PBEsol run on CoPt3 [Pmmn, no. 59] finished: ρ = 18.97 g/cm3, nearest-neighbor distance averaged over all atoms = 2.680 Å, a = 4.445 Å, b = 5.393 Å, lattice parameter c = 4.705 Å, average distance from the Pt site to its 12 nearest neighbors = 2.713 Å
MACE-MPA-0 (machine-learned potential) run on Hf2Ag2ZnF14 [C2/m] finished: V/N = 15 A^3/atom
r²SCAN run on VNi2Al [P4/mmm, no. 123], biaxial ε_∥ = +1%, (001) plane finished: near-Fermi-level density of states (DOS, window half-width ≈ 0.2 eV) = 0.896 states/eV per atom, ⟨v_F⟩ = 3.301 10⁵ m/s, strain energy = 0.942 meV atom⁻¹, average of the two in-plane principal stresses (tension taken as positive) = 1.422 GPa
AM05 run on CrB-type NbB, biaxial ε_∥ = +3%, (010) plane finished: near-Fermi-level density of states (DOS, window half-width ≈ 0.2 eV) = 0.239 states/eV per atom, ⟨v_F⟩ = 5.421 10⁵ m/s
PET-MAD-S 1.6+D3(BJ) (machine-learned potential) run on MgCdHg2Se4 [R3m] finished: elastic stiffness constant C44 = 12.28 GPa, Poisson's ratio (Hill) = 0.372, isotropic aggregate V_P = 3.285 km/s, aggregate shear-wave velocity V_S = 1.482 km/s, Debye temperature derived from elastic moduli = 163.5 K
PET-OMat-S (machine-learned potential) run on HfIr5Cd4 [P4/mmm, no. 123] finished: bulk modulus B = 166 GPa
HSE06 run on PX-phase PbTiO3 [I4/m, no. 87], at p = 5 GPa finished: theoretical min. direct gap = 3.278 eV
PBEsol run on Ac2SeH4 [R-3m, no. 166] finished: static relative permittivity = 13